Calculations on a shorted capacitor of tetragonal (P4mm) PbTiO3 (001) between Pt(001) electrodes (25 cation planes thick, ending in TiO2, fcc Pt strained to fit the film, abrupt single-domain model, planes counted from the interface that the polarization points away from) with r2SCAN+rVV10 (remark: not checked against measurements) yield an out-of-plane polar cation–anion displacement in cation layer 1 of 0.28 Å, an out-of-plane polar cation–anion displacement in cation layer 2 of 0.43 Å, an out-of-plane polar cation–anion displacement in cation layer 3 of 0.33 Å, an out-of-plane polar cation–anion displacement in cation layer 4 of 0.45 Å, an out-of-plane polar cation–anion displacement in cation layer 5 of 0.33 Å and an out-of-plane polar cation–anion displacement in cation layer 6 of 0.45 Å.
Calculations on OH-covered Si-terminated NbSi2(10-12) (cell cross-section 1.53 nm^2) with RPBE//rev-vdW-DF2 (remark: not checked against measurements; the surface itself rearranges; at best metastable in rev-vdW-DF2; lies above a mixture of thinner and denser layers in rev-vdW-DF2; may be far too high, as forms that rebuild the surface were set aside) yield an adlayer formation energy per adsorbate at 15.6/nm², with gaseous H2O and H2 as reference states of -0.45 eV.
Calculations on the decomposition of the OH adsorbate to H and O adatoms on copper (111) with r2SCAN+rVV10//rev-vdW-DF2 (remark: the same calculation in rev-vdW-DF2 missed its lab check) yield a forward activation barrier from the adsorbed reactant of 1.73 eV.
Calculations on gaseous FeI2(CO)⁺ (quartet, rearranged, cation of: carbonyldiiodoiron) with B2GP-PLYP-D3(BJ)//ωB97X-D3(BJ) yield an electronic energy of the sextet state with respect to the quartet state of 0.11 eV.
Calculations on a w-AlN(0001) parallel-plate capacitor (CoSi2(110) plates, shorted, V = 0) (8 cation monolayers, fluorite-structured CoSi2 epitaxially strained to the film, atomically sharp interfaces, single domain) with r2SCAN+rVV10 (remark: not checked against measurements) yield a minimum in-plane principal strain applied to the electrode to match the film (positive for tension) of 1.2 % and a maximum principal strain of the electrode matched to the film (tensile positive) of 3.3 %.
Calculations on a Si dangling bond with two Ge back bonds and one O back bond near the interface between a HfO2/SiO2 stack and Si0.75Ge0.25(001) strained to the Si lattice constant (0.4 Å into the Si0.75Ge0.25 from interface 4, the lower (001) face of Si0.75Ge0.25 against SiO2, total charge -1, reaction: Si-H + H in a bond of the channel → bare Si + H2) with r2SCAN + harmonic transition-state theory (remark: one path at one site in one model; the bonds that change differ from those named; an end point may not be fully relaxed; the products have a lower arrangement; only H's modes are counted; no tunnelling; the same calculation in HSE06 missed its lab check) yield a deuterium kinetic isotope effect (kH/kD) for the backward reaction at 125 °C of 3.3 and a deuterium kinetic isotope effect (kH/kD) for the backward reaction at 400 °C of 2.5.
Calculations on Si on Hf's site in monoclinic HfO2 (P21/c) (charge +1, spin 1/2, about C1 symmetry, nucleus: O with 3 Hf at 2.07 to 2.19 Å and 1 O at 2.19 Å, with the most spin) with HSE yield a ¹⁷O A-tensor eigenvalue of smallest magnitude of 8.13 MHz, a ¹⁷O principal hyperfine coupling constant (middle by magnitude) of 8.78 MHz, a ¹⁷O principal hyperfine coupling constant (largest in magnitude) of -236 MHz and a core-polarisation term of the isotropic ¹⁷O HFCC of 69.7 MHz.
Calculations on the gas-phase reaction cod → cyclo[CH2CHCHCH2CHCHCHCH] + H2 (cod: 1,5-cyclooctadiene) with transition-state theory on r2SCAN-D4//PBE0-D3(BJ) with Lindemann falloff (remark: the same calculation in ωB97M-V missed its lab check on main-group rates) yield a common logarithm of the gas-phase rate coefficient in s⁻¹ at 300 °C, N2 pressure 100 Pa of -10.1.
With GGA-PBEsol, we obtain for anatase-phase TiO2 in which 1 La and 1 Ta replace Ti atoms in a cell of 8 formula units (lowest in energy of the arrangements tried, cell shape and volume relaxed, space group P1, parent anatase cell axes with a ≤ b) (remark: not checked against measurements; the cell is polar, so this may be a frozen ferroelectric's response; includes local shifts around the defects) a P_ion (formal charges) of 6.0 μC/cm2.
With DLPNO-CCSD(T)/CBS//B3LYP-D4 plus ωB97M-V/SMD solvation, we obtain for the aqueous cleavage of the Si-Sn bond of SiF3-SnH3 (a cluster model of SiGeSn) by F⁻ (3 further explicit waters, etchant at 1 mol/L, associative path) (remark: this method missed its lab check; rough, as its top isn't a saddle) a maximum Gibbs energy rise from the reactants or any minimum to a later transition state at 25 °C of 30.9 kJ/mol and a log10 of the per-bond transition state theory rate in s⁻¹ at 25 °C in 1 M etchant of 7.4.
Calculations on tetragonal (P42/nmc) HfO2 with Ba on 6.25% of the cation sites and compensating vacancies on 3.12% of the O sites (stress-free, one quasi-random Hf30Ba2O62 cell) with r2SCAN+rVV10 (remark: the tetragonal cell is distorted, and is tetragonal only on average) yield an average Bader charge of Ba of 1.54 e, an average Bader charge of Hf of 2.73 e and an average Bader charge of O of -1.37 e.
With CCSD(T)//ωB97X-D3(BJ), we obtain for gaseous COBr (name: bromooxocarbon) an adiabatic ionization energy of 8.32 eV.
Calculations on the gas-phase dissociation HfCp2Me⁻ → HfCpMe + Cp⁻ with ωB97M-V//ωB97X-D3(BJ) (remark: not checked against measurements; spin-contaminated; more diffuse functions might bind the anion more) yield a dissociation energy at 0 K of 2.98 eV.
Calculations on wurtzite GaN with 8.33% Zn and 8.33% Hf on the cation sublattice (stress-free, one Ga40Zn4Hf4N48 SQS, most favourable unconstrained ferroelectric reversal path identified in a cell of 48 f.u.) with GGA-PBEsol (remark: not checked against measurements) yield a polarisation switching barrier of 96.0 meV per formula unit.
Calculations on the cobalt interstitial (Co_i) in Hf (P63/mmc) with r²SCAN (remark: not checked against measurements) yield a dissolution energy of Co, referenced to bulk Co of 1.46 eV.
Calculations on interstitial Na in C (Fd-3m) with DD-RSH-CAM (remark: the carriers may be the host's own; a lower state may be missing; this method missed its lab check) yield a (+1/0) defect level above the top of the valence band of 4.09 eV and a (+1/0) defect level below the bottom of the conduction band of 1.47 eV.
With transition-state theory on RPBE, we obtain for a single Ta adatom at an A step (with a square microfacet) of Co(0001) (remark: the same calculation in r2SCAN+rVV10 missed its lab check on barriers) an interlayer mass-transport rate per path, hopping mechanism, downward, at 25 °C of 2.5e-06 s⁻¹, an interlayer mass-transport rate per path, hopping mechanism, downward, at 100 °C of 0.0098 s⁻¹, an interlayer mass-transport rate per path, hopping mechanism, downward, at 250 °C of 120 s⁻¹ and an interlayer mass-transport rate per path, hopping mechanism, downward, at 400 °C of 22000 s⁻¹.
With HSE06 on r2SCAN geometries, we obtain for an O atom (bonded to 1 In and 2 Zn; 3.07 Å from the defect) at an O vacancy holding one H (charge -1; as H on metal; the missing O was bonded to 3 In; nearest metals In at 2.1 Å, In at 2.1 Å, In at 2.2 Å, Ga at 3.3 Å and In at 3.3 Å) in amorphous In-Ga-Zn-O (In:Ga:Zn = 2:1:2) (remark: such values missed their lab check; a learned potential made the glass; metals trap two of the electrons, and in HSE06 such forms are almost never as stable as charge +1) a C_Q (e²qQ/h) of ¹⁷O of 4.05 MHz.
Calculations on B19 CdAu (Pmma) ((111) single crystal, in-plane transport perpendicular to [1-10], fully diffuse surface scattering (p = 0)) with r2SCAN + a Boltzmann size-effect model (remark: not checked against measurements; its bulk resistivity comes from a calculation that missed its lab check) yield an electrical resistivity at T = 295 K for a square cross-section interconnect line with 5 nm width of 25.4 μΩ-cm, an electrical resistivity at T = 295 K for a square cross-section interconnect line with 10 nm width of 17.0 μΩ-cm and an electrical resistivity at T = 295 K for a square cross-section interconnect line with 20 nm width of 12.5 μΩ-cm.
Calculations on SiH2CH3 adsorbed on Sc/Si-terminated ScSi(010) (axes c < a < b) with rev-vdW-DF2 (remark: the program warned about an electronic state) yield a shortest Si-Sc distance (adsorbate Si, surface Sc) of 2.83 Å, a shortest H-Sc distance (adsorbate H, surface Sc) of 2.08 Å, a C–H bond distance in the adsorbate of 1.10 Å, a C–Si bond distance in the adsorbate of 1.91 Å and a longest intra-adsorbate Si-H bond length of 1.58 Å.
Calculations on (Ga, Nb) co-doped monoclinic HfO2 (P21/c) with 12.5% Ga and 12.5% Nb on the cation sites (σ = 0, single SQS configuration, Hf24Ga4Nb4O64) with r2SCAN+rVV10 yield an ECN(O) of 3.3 and an average bond distance of O to its bonded neighbors of 2.092 Å.
With r2SCAN molecular dynamics, we obtain for the Si knock-on in Si3N4 (one simulation in a β-Si3N4-type supercell of 182 atoms at 0 K, 22.6 eV transferred to an atom bound to 4 N atoms, driving it towards one of them roughly 3° off that bond's line, 3° off the direction of a bonded atom and 90° off the c direction, along a line passing 0.1 Å from the N atom 1.7 Å further on) a distance of the primary knock-on atom (PKA) from its initial position at 37.58 fs of 0.50 Å, a distance of the primary knock-on atom (PKA) from its initial position at 55.97 fs of 0.24 Å, a distance of the primary knock-on atom (PKA) from its initial position at 83.86 fs of 0.46 Å, a distance of the primary knock-on atom (PKA) from its initial position at 122.43 fs of 1.29 Å, a distance of the primary knock-on atom (PKA) from its initial position at 184.24 fs of 1.10 Å and a distance of the primary knock-on atom (PKA) from its initial position at 275.46 fs of 0.28 Å.
Calculations on the boron interstitial (B_i) in B-Ta2O5 with DD-RSH-CAM (remark: a lower state may be missing; a less sure level; this method missed its lab check) yield a (+3/+2) defect level above the top of the valence band of 4.72 eV, a (+3/+2) defect level below the bottom of the conduction band of 0.93 eV, a (+2/+1) defect level above the top of the valence band of 5.48 eV and a (+2/+1) defect level below the bottom of the conduction band of 0.18 eV.
With r2SCAN molecular dynamics, we obtain for the recoil ejection of O from the surface of α-cristobalite SiO2(101) with 4.9 single silanols per nm² (kick along the outward normal to the O atom, which has 2 O-Si bonds to the surface and lies 1.50 Å below the highest atom, 1.63 nm² cell at 0 K, one trajectory after a recoil of 12.07 eV) a net upward shift of the oxygen atom 4.57 fs into the trajectory of 0.54 Å, a net upward shift of the oxygen atom 9.87 fs into the trajectory of 1.07 Å, a net upward shift of the oxygen atom 15.67 fs into the trajectory of 1.50 Å, a net upward shift of the oxygen atom 26.07 fs into the trajectory of 2.05 Å, a net upward shift of the oxygen atom 38.07 fs into the trajectory of 2.54 Å and a net upward shift of the oxygen atom 53.07 fs into the trajectory of 3.00 Å.